DFT results

1. O vacancy with 2 N replacing 2 neighboring O near the a-SiO$_2$/a-InGaZnO$_4$ interface (model 2), depth in a-InGaZnO$_4$ = 1.2 Å, relative to interface 1: HISS (remark: one site in one model; shallow levels aren't counted; includes a wider rearrangement of the stack) stable charge state at the VBM of amorphous InGaZnO$_4$ 3 e, equilibrium defect charge in the n-type limit, E$_F$ = E$_C$ of amorphous InGaZnO$_4$ 0.00 e
2. V_O with added N near the a-Al$_2$O$_3$/a-InGaZnO$_4$ interface, depth in a-Al$_2$O$_3$ = 1.2 Å, relative to interface 1: HISS (remark: one site in one model; shallow levels aren't counted; includes a wider rearrangement of the stack) stable charge state at the VBM of amorphous InGaZnO$_4$ 4 e, equilibrium defect charge in the n-type limit, E$_F$ = E$_C$ of amorphous InGaZnO$_4$ -1 e